We ran HISS on O interstitial near the amorphous Al<sub>2</sub>O<sub>3</sub>/amorphous InGa<sub>3</sub>Zn<sub>2</sub>O<sub>8</sub> interface (0.2 Å into amorphous Al<sub>2</sub>O<sub>3</sub> from interface 1, bonded to 1 Ga + 1 O at charge +1 and to 2 Ga + 1 Zn at charge -2) (remark: one site in one model; the same calculation in HSE06 missed its lab check) and found that its (+1/0) charge transition level above the VBM of amorphous InGa<sub>3</sub>Zn<sub>2</sub>O<sub>8</sub> is 2.29 eV.